Simulation summary

| Compound | Symmetry | Theory | Result |
|---|---|---|---|
| HgCdF2 | R-3m, no. 166 | DFT-HSE06 | calculated band gap 0.00 eV |
| LiCu3MnTe4 | P-43m, no. 215 | DFT-r2SCAN | magnetization M 0.34 Bohr magnetons per atom |